Within rev-vdW-DF2//r²SCAN+rVV10, the reaction O-H* + Ru(dmbd)(CO)3 → O-Ru(CO)3(dmbd·H)* (Ru(dmbd)(CO)3 = tricarbonyl(2,3-dimethylbutadiene)ruthenium) on OH-covered m-HfO₂(1̄11) (terminal hydroxyls: 2.3 nm⁻², bridging hydroxyls: 2.3 nm⁻²) (simulation cell cross-section 1.31 nm²) (remark: r2SCAN+rVV10 missed its lab check on barriers; a lower path may exist) is found to have an activation barrier from the adsorbed state of 1.75 eV and a ΔE‡ relative to the separated reactants of 0.94 eV. Within rev-vdW-DF2//r²SCAN+rVV10, the reaction Ru(acac)(CO)2* + H2 → RuH(CO)2* + Hacac on amorphous Si3N4 with 4.3 NH2 and 4.3 NH per nm², carrying the product of N-H* + Ru(acac)2(CO)2 → N-Ru(acac)(CO)2* + Hacac (simulation cell cross-section 2.33 nm²) (remark: not checked against measurements; its edge-sharing tetrahedra may be unusually reactive; one patch of a glass that a learned potential made; the precursor's own reaction is doubtful; the slab has a lower form) is found to have an activation barrier from the adsorbed state of 0.91 eV, a ΔE‡ relative to the separated reactants of 0.59 eV, an adsorbed-product state energy with respect to the isolated reactants of 0.03 eV, a net reaction energy with reactants and products at infinite separation of 0.24 eV and an E_des of the gaseous product of 0.22 eV. Within r²SCAN+rVV10, the reaction Mo(PhEt)2 → Mo(PhEt)* + PhEt (Mo(PhEt)2 = bis(ethylbenzene)molybdenum) on O-covered TiN(111) (1 ML O in the sites the next N layer would occupy), 1/3 of the O carrying H (simulation cell cross-section 1.62 nm²) (remark: this method missed its lab check on barriers; from a constrained structure, not a true saddle; its electronic state is in doubt) is found to have an activation barrier from the adsorbed state of 3.04 eV and a ΔE‡ relative to the separated reactants of 1.69 eV. The reaction Ru(EtCp)2 → Ru(EtCp)* + EtCp* (Ru(EtCp)2 = bis(ethylcyclopentadienyl)ruthenium) on bare Cu(110) (1.08 nm² cell) was studied in rev-vdW-DF2//r²SCAN+rVV10 (remark: r2SCAN+rVV10 missed its lab check on barriers; crowded by its periodic images; the saddle covers only part of the step), where its activation barrier from the adsorbed state equals 1.15 eV. The reaction GeCl4 → GeCl3* + Cl* (opening one of the surface's Si-Si bonds) on (110)-oriented silicon terminated with one hydrogen per topmost surface atom (simulation cell cross-section 1.25 nm²) was studied in optB88-vdW//r²SCAN+rVV10 (remark: r2SCAN+rVV10 missed its lab check on barriers; a lower path may exist; a structure isn't fully relaxed), where its activation barrier from the adsorbed state equals 2.68 eV and its ΔE‡ relative to the separated reactants equals 2.24 eV. The reaction WCl4* + H2 → WHCl3* + HCl on SiOCH-like methylated a-SiO₂ (2.8 Si-CH₃/nm², 1.4 OH/nm²) after WCl₅ has reacted with surface O-H to give surface O-WCl₄ and release HCl (simulation cell cross-section 1.45 nm²) was studied in r²SCAN+rVV10 (remark: not checked against measurements; one patch of a glass that a learned potential made; the reference surface relaxed to a lower form; the slab may have a lower form), where its activation barrier from the adsorbed state equals 0.94 eV, its ΔE‡ relative to the separated reactants equals 0.92 eV, its adsorbed-product state energy with respect to the isolated reactants equals 0.65 eV, its net reaction energy with reactants and products at infinite separation equals 1.02 eV and its E_des of the gaseous product equals 0.36 eV. Within rev-vdW-DF2//r²SCAN+rVV10, the reaction Si-H* + MoF6 → Si-MoF5* + HF on (2×1)-reconstructed Si₀.₅Ge₀.₅(100) with each dimer atom capped by one H (simulation cell cross-section 1.22 nm²) (remark: r2SCAN+rVV10 missed its lab check on barriers; a higher saddle may lie on the way; a structure isn't fully relaxed; an electron probably moves on adsorption; one random arrangement of the alloy) is found to have an activation barrier from the adsorbed state of 1.28 eV. Within r²SCAN+rVV10, the reaction Ru(PhEt)(Et-chd) → C16H21Ru* + H* (by C-H scission, with further changes of bonds; Ru(PhEt)(Et-chd) = (1-ethyl-1,4-cyclohexadiene)(ethylbenzene)ruthenium) on bare TiSi₂(001) in the C54 phase (simulation cell cross-section 1.57 nm²) (remark: this method missed its lab check on barriers; a lower path may exist; crowded by its periodic images; other bonds change too; the adsorbed molecule has a nearly broken bond; the slab has a lower form) is found to have an activation barrier from the adsorbed state of 0.79 eV. The reaction Ru(EtCp)2 → C14H17Ru* + H* (by C-H scission; Ru(EtCp)2 = bis(ethylcyclopentadienyl)ruthenium) on pristine (110) surface of NiAl (simulation cell cross-section 0.92 nm²) was studied in RPBE//r²SCAN+rVV10 (remark: r2SCAN+rVV10 missed its lab check on barriers; crowded by its periodic images), where its activation barrier from the adsorbed state equals 1.25 eV and its ΔE‡ relative to the separated reactants equals 1.64 eV. Within rev-vdW-DF2//r²SCAN+rVV10, the reaction BuSH → SBu* + H* (by S-H scission, on the surface's metal atoms; BuSH = butanethiol) on bare cubic-phase TaN(100) with a distortion (simulation cell cross-section 1.54 nm²) (remark: r2SCAN+rVV10 missed its lab check on barriers; a structure isn't fully relaxed; its electronic state is in doubt; the ideal slab's distortion is peculiar to this cell) is found to have an activation barrier from the adsorbed state of 0.13 eV and a ΔE‡ relative to the separated reactants of -1.08 eV. Within rev-vdW-DF2//r²SCAN+rVV10, the reaction Ru(acac)2(CO)2 → RuC12H14O6* (in which its C bonds to the surface's O; Ru(acac)2(CO)2 = bis(acetylacetonato)dicarbonylruthenium) on hydroxylated monoclinic ZrO2(-111), with 4.5 bridging OH per nm² (1.33 nm² cell) (remark: r2SCAN+rVV10 missed its lab check on barriers; crowded by its periodic images; includes a rearrangement of the surface; the adsorbed molecule has a nearly broken bond; the saddle may be that of another motion) is found to have an activation barrier from the adsorbed state of 2.71 eV. The reaction C8H10N* + H2 → PhNMe2 + H* at a full inhibitor layer of N,N-dimethylaniline (bound by PhNMe2 → C8H10N* + ½ H2; 2.0 per nm²) on bare W(110) surface (simulation cell cross-section 1.48 nm²) was studied in RPBE//r²SCAN+rVV10 (remark: r2SCAN+rVV10 missed its lab check on layers' densities and losses), where its activation barrier from the adsorbed state equals 0.71 eV, its ΔE‡ relative to the separated reactants equals 0.77 eV and its highest energy barrier from a minimum lying on the path itself equals 1.75 eV. Within optB88-vdW//r²SCAN+rVV10, the reaction Ru(EtCp)* + H2 → RuH(EtCp)* + H* (with that H on an atom that held the fragment) on amorphous TiO₂ with 4.1 OH per nm² after the reaction O-H* + Ru(EtCp)(NC4H4) → O-Ru(EtCp)* + pyrrole (simulation cell cross-section 1.46 nm²) (remark: not checked against measurements; one patch of a glass that a learned potential made) is found to have an activation barrier from the adsorbed state of 1.35 eV and a ΔE‡ relative to the separated reactants of 1.16 eV. The reaction Mo(MeCp)(CO)2(NO) → Mo(CO)2(NO)* + MeCp* (Mo(MeCp)(CO)2(NO) = dicarbonyl(methylcyclopentadienyl)(nitrosyl)molybdenum) on native oxide of molybdenum, modeled as amorphous MoO₃ with 4.1 OH per nm² (simulation cell cross-section 1.46 nm²) was studied in rev-vdW-DF2//r²SCAN+rVV10 (remark: r2SCAN+rVV10 missed its lab check on barriers; a lower path may exist; a structure isn't fully relaxed; one patch of a glass that a learned potential made; the saddle may be that of another motion), where its activation barrier from the adsorbed state equals 2.27 eV and its ΔE‡ relative to the separated reactants equals 1.33 eV. The reaction Ru(dmbd)(CO)3 → Ru(dmbd)(CO)2* + CO* (Ru(dmbd)(CO)3 = tricarbonyl(2,3-dimethylbutadiene)ruthenium) on clean WC(0001) (W-terminated) (simulation cell cross-section 0.88 nm²) was studied in r²SCAN+rVV10 (remark: this method missed its lab check on barriers; a lower path may exist; other bonds change too), where its activation barrier from the adsorbed state equals 0.84 eV and its ΔE‡ relative to the separated reactants equals -4.78 eV. The reaction Hf(MeCp)2Me(OMe) → Hf(MeCp)2(OMe)* + Me* (Hf(MeCp)2Me(OMe) = methoxo(methyl)bis(methylcyclopentadienyl)hafnium) on Ru(0001)-(2×2)-O (0.25 ML, hcp sites) (simulation cell cross-section 1.01 nm²) was studied in RPBE//r²SCAN+rVV10 (remark: r2SCAN+rVV10 missed its lab check on barriers; a lower path may exist; crowded by its periodic images), where its activation barrier from the adsorbed state equals 0.13 eV and its ΔE‡ relative to the separated reactants equals 1.97 eV.